Computed values

Calculations on CdZn2O3 (Cc) with r²SCAN+rVV10 yield a mass per unit volume of 6.21 g/cc, a decomposition energy (negative if stable) of 57 meV/atom and a cohesive energy of 3.70 eV per atom.